{"compound": "ordered Ga0.5Al0.5P", "space_group": "R3m", "system": "+3% biaxial strain in the (11-20) plane, other dimensions held", "method": "PBE", "hole mass (harmonic mean over directions) [m_e]": 0.256, "energy relative to the unstrained cell [meV/atom]": 21.15, "mean in-plane stress, positive in tension [GPa]": 5.173}
{"compound": "Ca2HfGeO6", "space_group": "P4/mmm", "method": "PBE", "remark": "doubtful", "hole mass (harmonic mean over directions) [m_e]": 1.388}
{"compound": "Mg4AsI5", "space_group": "I4/mmm", "method": "vdW-DF-C09", "hole mass (harmonic mean over directions) [m_e]": 0.573}
{"compound": "AlGaInN3", "space_group": "P3m1", "method": "PBE", "remark": "doubtful", "hole mass (harmonic mean over directions) [m_e]": 0.366}
{"compound": "ordered Sn0.5Ge0.5N", "space_group": "Ima2", "system": "+1.5% biaxial strain in the (001) plane", "method": "r2SCAN", "hole mass (harmonic mean over directions) [m_e]": 0.546}
{"compound": "NbTaNa2O6", "space_group": "Pmm2", "method": "PBEsol", "remark": "doubtful", "hole mass (harmonic mean over directions) [m_e]": 1.587}
{"compound": "rubidium hydroxide", "space_group": "Cmcm", "system": "-1% biaxial strain in the (001) plane", "method": "PBE", "remark": "doubtful", "hole mass (harmonic mean over directions) [m_e]": 2.044}
{"compound": "Zr2HfO6", "space_group": "P-3m1", "system": "at 8 GPa", "method": "PBE", "hole mass (harmonic mean over directions) [m_e]": 0.716}
{"compound": "lithium strontium orthosilicate", "space_group": "P3121", "system": "+1.12% shear strain between [11-20] and [1-100]", "method": "PBEsol", "remark": "doubtful", "hole mass (harmonic mean over directions) [m_e]": 3.230}
{"compound": "cubic Li3Bi", "space_group": "Fm-3m", "system": "-2.25% uniaxial strain along [111], other dimensions held", "method": "LDA (VWN)", "hole mass (harmonic mean over directions) [m_e]": 0.188}
{"compound": "InSc5N6", "space_group": "P2/m", "method": "r2SCAN", "hole mass (harmonic mean over directions) [m_e]": 0.478, "shear modulus (Hill average) [GPa]": 149.2, "Young's modulus (Hill average) [GPa]": 361.4, "Poisson's ratio (Hill average)": 0.211, "longitudinal speed of sound in a polycrystal [km/s]": 8.973}
{"compound": "AlFe2BiO6", "space_group": "R3", "system": "-0.8% biaxial strain in the (0001) plane", "method": "SCAN", "hole mass (harmonic mean over directions) [m_e]": 1.401, "largest spin moment on one atom [μB]": 3.978}
{"compound": "Mn2SrO4", "space_group": "C2/c", "system": "+1.5% uniaxial strain along [100], other dimensions held", "method": "PBE", "remark": "doubtful", "hole mass (harmonic mean over directions) [m_e]": 2.390}
{"compound": "In2BN3", "space_group": "P63mc", "method": "PBE", "hole mass (harmonic mean over directions) [m_e]": 0.143}
{"compound": "BiSbSe3", "system": "sheet, +2.4% biaxial strain in its plane", "method": "r2SCAN", "remark": "doubtful", "hole mass (harmonic mean over directions) [m_e]": 0.982}
{"compound": "Hf8O13", "space_group": "R-3", "system": "-1.6% biaxial strain in the (10-10) plane", "method": "PBEsol", "remark": "doubtful", "hole mass (harmonic mean over directions) [m_e]": 0.597}
{"compound": "Zn4Se2STe", "space_group": "Pm", "system": "+1.5% biaxial strain in the (010) plane, other dimensions held", "method": "PBEsol", "hole mass (harmonic mean over directions) [m_e]": 0.219, "energy relative to the unstrained cell [meV/atom]": 3.935, "mean in-plane stress, positive in tension [GPa]": 2.115}
{"compound": "ordered Ga0.5Al0.5N", "space_group": "Cm", "system": "-3.6% biaxial strain in the (100) plane", "method": "GLLB-SC", "hole mass (harmonic mean over directions) [m_e]": 0.632}
{"compound": "Ba2SrSi6N2O12", "space_group": "P3", "system": "at 12 GPa", "method": "r2SCAN", "hole mass (harmonic mean over directions) [m_e]": 2.024}
{"compound": "phenacite-type germanium nitride", "system": "-1.2% biaxial strain in the (0001) plane", "method": "WC", "hole mass (harmonic mean over directions) [m_e]": 1.745}
{"compound": "Al2YLaO6", "space_group": "P4/mmm", "system": "+2.25% shear strain between [110] and [001]", "method": "r2SCAN", "hole mass (harmonic mean over directions) [m_e]": 0.859, "energy relative to the unstrained cell [meV/atom]": 2.676, "shear stress [GPa]": 3.682}
{"compound": "rock-salt lithium iodide", "method": "PBEsol", "hole mass (harmonic mean over directions) [m_e]": 0.760}
{"compound": "In2ZnSiO6", "space_group": "R-3", "method": "PBE", "remark": "doubtful", "hole mass (harmonic mean over directions) [m_e]": 1.424}
{"compound": "ordered Ge0.0625Si0.9375", "space_group": "Amm2", "method": "GFN1-xTB (tight binding)", "hole mass (harmonic mean over directions) [m_e]": 0.290}